With rMS-RPBEl, we obtain for Zr6AuP2 (#189) a density of states within about 0.2 eV of the Fermi level of 0.712 states/eV per atom. Calculations on Cd2Mn2SeTe3 (#156) (lattice fixed to that of Cd2Zn2SeTe3) with PET-OMat-S (machine-learned potential) yield a lowest optical phonon at the zone centre (negative if imaginary) of 21.54 cm⁻¹. Calculations on MgZn3S3Se (#38) (-3% (001) biaxial strain) with DFT-HSE06 yield a calculated band gap of 3.1 eV. With DFT-PBEsol, we obtain for TiPdAuIn (#216) a volume of 17 Å³ per atom. Calculations on CaTc2O8 (#164) with vdW-DF2 yield a bulk modulus of 16 GPa. With PET-OMat-S+D3(BJ) (machine-learned potential), we obtain for Na2CdCl2Br2 (#139) a volume of 29 Å³ per atom. With DFT-PBEsol, we obtain for SrRu2As2 (#139) (remark: without LO-TO splitting) a top optical phonon of 280 cm⁻¹. With PET-OMat-S (machine-learned potential), we obtain for PbGe2Si5 (#156) a shear modulus (Hill average) of 27.54 GPa, a Young's modulus (Hill average) of 72.13 GPa, an elastic constant C11 of 108.7 GPa, an elastic constant C12 of 39.22 GPa, an elastic constant C13 of 46.04 GPa and an elastic constant C33 of 89.73 GPa. With PBE0, we obtain for Ga2S2Te (#109) a calculated smallest direct gap of 3.861 eV. Calculations on SrNbNO2 (#108) (uniaxial strain ε = +1% along [110]) with SevenNet-l3i5+D3(BJ) (machine-learned potential) yield a lowest optical phonon at the zone centre (negative if imaginary) of 94.13 cm⁻¹. With PET-MAD-S 1.6 (machine-learned potential), we obtain for Hf4RhPd (#123) an energy of formation of -0.6 eV per atom. With DFT-HSE06, we obtain for HgLaScCd (F-43m) a density of states within about 0.2 eV of the Fermi level of 0.784 states/eV per atom, a mean Fermi velocity of 3.961 10⁵ m/s, a shear modulus (Hill average) of 25.72 GPa, a Young's modulus (Hill average) of 67.73 GPa, an elastic constant C11 of 85.88 GPa and an elastic constant C12 of 49.41 GPa. With DFT-r2SCAN, we obtain for MgZn4Se5 (#119) (-3% (001) biaxial strain) a strain normal to the (001) plane of 3.463 %. Calculations on PtBr2ClI (#12) with rVV10 yield a density of 6.225 g/cm³, a mean distance to the nearest neighbour of 2.549 Å, a lattice constant a of 11.15 Å, a lattice constant b of 7.735 Å, a lattice constant c of 8.463 Å and a β of the conventional cell of 130.9 °. With DFT-PBEsol, we obtain for Rb3AuC4N4 (#161) a static permittivity of 7. With DFT-PBEsol, we obtain for tetragonal barium plumbate (#140) (remark: without LO-TO splitting) a top optical phonon of 598 cm⁻¹. With PBEsol+DMFT, we obtain for L12 TaRh3 (Pm-3m) a largest lasting moment of a d shell in the paramagnet of 0.062 μB, a largest instantaneous moment of a d shell of 1.263 μB and a mass enhancement of the quasiparticles of 1.131. With PET-OMat-S (machine-learned potential), we obtain for HfRuVN3 (#44) (remark: doubtful: the cell is unstable against strain in DFT) a bulk modulus of 238 GPa. With DFT-PBEsol, we obtain for scandium aluminate (#161) an elastic Debye temperature of 780.3 K. With MACE-MPA-0 (machine-learned potential), we obtain for CrCo2 (Immm) a volume of 11 Å³ per atom. With WC, we obtain for C15 NbCr2 (Fd-3m) a density of states within about 0.2 eV of the Fermi level of 1.163 states/eV per atom. With DFT-PBEsol, we obtain for HgZnSSe (#160) (-1% (0001) biaxial strain) a lowest optical phonon at the zone centre (negative if imaginary) of 21.09 cm⁻¹. Calculations on MnRuP4 (#10) (lattice fixed to that of MnRuAs4) with DFT-PBEsol yield a lowest optical phonon at the zone centre (negative if imaginary) of 165.5 cm⁻¹. Calculations on Sc3PtO (Pm-3m) with MACE-MPA-0 (machine-learned potential) yield a volume of 17 Å³ per atom. With r²SCAN+rVV10, we obtain for Sc2Cd (P63/mmc) a volume of 23 Å³ per atom. With DFT-HSE06, we obtain for Pd6InSb (P-6m2) a calculated band gap of 0.0 eV. With HSEsol, we obtain for Au7Ga (#225) a density of states within about 0.2 eV of the Fermi level of 0.232 states/eV per atom. Calculations on Na2ScBO4 (#82) with DFT-r2SCAN yield a mean electron mass of 0.55 electron masses. Calculations on Nb2RuAg (P4/mmm) (on the lattice of Nb2RuNi) with HISS yield a lowest optical phonon at the zone centre (negative if imaginary) of 170.6 cm⁻¹. With DFT-PBEsol, we obtain for pyrophyllite dehydroxylate (Al2Si4O11) a calculated band gap of 4.4 eV. With OFR2, we obtain for iron diboride (#194) a density of states within about 0.2 eV of the Fermi level of 0.464 states/eV per atom. Calculations on Y2Mn2Ga (Cmmm) with DFT-HSE06 yield an energy of formation of 0.7 eV per atom.